Computed values

Within r²SCAN, the (H<sub>i</sub>–Hf<sub>Si</sub>) defect complex in alpha-quartz SiO<sub>2</sub> (P3<sub>2</sub>21, no. 154) (net spin 0 μB at charge +1 and 1 μB at charge 0) (remark: one charge is never the lowest (negative U); such values missed their lab check) is found to have a Franck–Condon shift d<sub>FC</sub> in charge state +1, from the geometry of charge state 0 of 2.00 eV, a mean number of phonons emitted (Huang–Rhys factor) on relaxing in charge state +1 from the charge 0 geometry of 68, an effective phonon energy ħΩ in charge state +1, along the +1/0 configuration coordinate of 26 meV, a Franck–Condon shift d<sub>FC</sub> in charge state 0, from the geometry of charge state +1 of 1.49 eV, a mean number of phonons emitted (Huang–Rhys factor) on relaxing in charge state 0 from the charge +1 geometry of 47 and an effective phonon energy ħΩ in charge state 0, along the +1/0 configuration coordinate of 26 meV.
Within DD-r2SCAN, Li<sub>Hf</sub> in monoclinic HfO<sub>2</sub> (P2<sub>1</sub>/c, no. 14) (net spin 3 μB at charge +2 and 2 μB at charge +1) (remark: the same atoms are lower as another defect; the spin is unsure; from an extrapolated curve; such values missed their lab check) is found to have a Franck–Condon shift d<sub>FC</sub> in charge state +2, from the geometry of charge state +1 of 1.09 eV and a mean number of phonons emitted (Huang–Rhys factor) on relaxing in charge state +2 from the charge +1 geometry of 34.
Within HSE, a vacancy of N in β-Si3N4 (P63/m) (on the N site with 3 Si neighbours at a mean 1.74 Å, net spin 0 μB at charge -1 and 1 μB at charge -2, in a metastable form at charge -2) (remark: such values missed their lab check) is found to have a Franck–Condon shift d<sub>FC</sub> in charge state -1, from the geometry of charge state -2 of 0.87 eV, a mean number of phonons emitted (Huang–Rhys factor) on relaxing in charge state -1 from the charge -2 geometry of 13, an effective phonon energy ħΩ in charge state -1, along the -1/-2 configuration coordinate of 59 meV, a Franck–Condon shift d<sub>FC</sub> in charge state -2, from the geometry of charge state -1 of 0.77 eV, a mean number of phonons emitted (Huang–Rhys factor) on relaxing in charge state -2 from the charge -1 geometry of 12 and an effective phonon energy ħΩ in charge state -2, along the -1/-2 configuration coordinate of 56 meV.
N<sub>i</sub> in 4H-SiC (P6<sub>3</sub>mc, no. 186) (net spin 1 μB at charge 0 and 0 μB at charge -1, in a metastable form at charge 0) was studied in DD-r2SCAN (remark: such values missed their lab check), where its Franck–Condon shift d<sub>FC</sub> in charge state 0, from the geometry of charge state -1 equals 1.20 eV, its mean number of phonons emitted (Huang–Rhys factor) on relaxing in charge state 0 from the charge -1 geometry equals 26, its effective phonon energy ħΩ in charge state 0, along the 0/-1 configuration coordinate equals 44 meV, its Franck–Condon shift d<sub>FC</sub> in charge state -1, from the geometry of charge state 0 equals 1.43 eV, its mean number of phonons emitted (Huang–Rhys factor) on relaxing in charge state -1 from the charge 0 geometry equals 23 and its effective phonon energy ħΩ in charge state -1, along the 0/-1 configuration coordinate equals 59 meV.